Calculated properties

N/Al(110) with 4.4 N atoms nm⁻² adsorbed on the originally clean surface (surface unit cell of 0.90 nm²) was studied in r²SCAN+rVV10 (remark: a rebuilt layer, which a real surface needn't reach; from a provisional projection), where its mean N–Al pair ICOHP for added N located more than 0.6 Å below the topmost of its 4 bonded Al equals -5.09 eV and its ICOBI_avg(N–Al) for introduced N bound to 4 Al (the highest of them more than 0.6 Å above that N) equals 0.59.